Computed values

InIr2Sn (space group P4/mmm, tetragonal) was studied in HSE06, where its heat of formation equals -0.17 eV atom⁻¹. InSSiTe2 (space group C2, monoclinic) (pressurized to 2 GPa) was studied in rVV10, where its lowest ω_opt(Γ) (< 0 if imaginary) equals 27.52 1/cm. Zr2AsP (space group R3m) was studied in PBEsol, where its mean atomic volume equals 18.9 Å³/atom. Within PBEsol, Ga2Ir2La (space group I4/mmm, tetragonal) is found to have a mean atomic volume of 18.4 Å³/atom. Within PET-OMat-S (machine-learned potential), Ga2SrTbZn2 (space group P-3m1, trigonal) is found to have a shear modulus (VRH average) of 32.38 GPa, an E_VRH of 78.40 GPa, an elastic stiffness constant C11 of 118.8 GPa, an elastic stiffness constant C12 of 18.06 GPa, an elastic stiffness constant C13 of 21.82 GPa and an elastic stiffness constant C33 of 61.88 GPa. Within r²SCAN, Cd4S2SeTe (space group P-4m2) is found to have a calculated energy band gap of 0.94 eV. B5N2PAs2 (space group Cm) was studied in PET-OMat-S (machine-learned potential) (remark: without LO-TO splitting), where its highest Γ-point phonon frequency equals 886 1/cm. AlGeMn2 (space group I4mm, tetragonal) (under uniaxial strain of +2% in the [110] direction) was studied in r²SCAN (remark: doubtful: the average over energy may be far from the value at the Fermi level itself, and can even change the other way), where its mean density of states in a window of roughly ±0.2 eV centred on EF equals 0.604 states/eV per atom. Within PBEsol, Sr2MgNSb (space group P4/mmm) (remark: doubtful: the cell and its end members may not have kept one structure) is found to have a mixing energy relative to Sr3NSb and Mg3NSb in the Pm-3m structure of 18.45 meV/atom. Within optB86b-vdW, MgHf2Sn (space group P4/mmm) (remark: without LO-TO splitting) is found to have a highest Γ-point phonon frequency of 263 1/cm. As2Cu2MgSr (space group P-3m1, trigonal) was studied in PBEsol, where its shear modulus (VRH average) equals 36.49 GPa, its E_VRH equals 93.45 GPa, its elastic stiffness constant C11 equals 169.7 GPa, its elastic stiffness constant C12 equals 56.21 GPa, its elastic stiffness constant C13 equals 39.20 GPa and its elastic stiffness constant C33 equals 79.71 GPa. K2CdSnS4 (space group I-42m) (+1.5% biaxial strain in the (110) plane) was studied in PBEsol (remark: without LO-TO splitting), where its highest Γ-point phonon frequency equals 344 1/cm. Within optB88-vdW, AuLiNb (space group Cmme, orthorhombic) is found to have a mean density of states in a window of roughly ±0.2 eV centred on EF of 0.469 states/eV per atom. Ge3S2Sn2Te3 (space group Cm, monoclinic) was studied in PET-MAD-S 1.6 (machine-learned potential), where its shear modulus (VRH average) equals 18.01 GPa, its E_VRH equals 44.34 GPa, its VRH Poisson's ratio equals 0.231, its vL (polycrystal) equals 3.063 km/s, its S-wave velocity of the polycrystalline material equals 1.811 km/s and its elastic-constant Debye temperature TD equals 198.4 K. TiSe (titanium monoselenide) (space group P-6m2, hexagonal) was studied in r²SCAN, where its elastic stiffness constant C13 equals 79.30 GPa, its elastic stiffness constant C33 equals 283.5 GPa, its elastic stiffness constant C44 equals 121.3 GPa, its VRH Poisson's ratio equals 0.215, its vL (polycrystal) equals 6.234 km/s and its S-wave velocity of the polycrystalline material equals 3.756 km/s. CoSi2Zr2 (space group C2/m, monoclinic) (under uniaxial strain of -3% in the [100] direction) was studied in PBEsol, where its mean density of states in a window of roughly ±0.2 eV centred on EF equals 0.644 states/eV per atom, its total energy per atom referenced to zero strain equals 9.352 meV/atom and its uniaxial stress (+ tensile, − compressive) equals -6.485 GPa. Br3F2NbRb2Se (space group Fmm2, orthorhombic) was studied in HISS (remark: without LO-TO splitting), where its highest Γ-point phonon frequency equals 633 1/cm. Within OFR2, AuNi2Pb (space group P4/mmm, tetragonal) is found to have a calculated energy band gap of 0.00 eV. GaVO4 (space group I41/amd) (at 6 GPa) was studied in r²SCAN, where its unit-cell edge length a equals 6.252 Å, its unit-cell parameter c equals 6.428 Å, its calculated density equals 4.881 g/cm³, its mean NN distance equals 1.728 Å and its mean distance d_avg of the 8 nearest atoms from the Ga site equals 2.211 Å. GaRh2V (space group P4/mmm, tetragonal) was studied in AM05, where its heat of formation equals -0.56 eV atom⁻¹. Co5Mo (space group Cmmm, orthorhombic) was studied in PBEsol, where its lowest ω_opt(Γ) (< 0 if imaginary) equals 172.6 1/cm. Co3NPt (space group Pm-3m, cubic) was studied in PBEsol, where its mean density of states in a window of roughly ±0.2 eV centred on EF equals 1.022 states/eV per atom, its spin polarization P close to the Fermi level equals -63.71 %, its shear modulus (VRH average) equals 116.3 GPa, its E_VRH equals 304.6 GPa, its elastic stiffness constant C11 equals 459.5 GPa and its elastic stiffness constant C12 equals 169.2 GPa. Within BEEF-vdW, As2NiPdZn2 (space group P-4m2, tetragonal) (under uniaxial strain of -1.5% in the [100] direction) is found to have a mean atomic volume of 17.0 Å³/atom. InAl2P3 (space group P3m1) (at 3 GPa) was studied in HSE03, where its calculated minimum direct band gap equals 2.747 eV.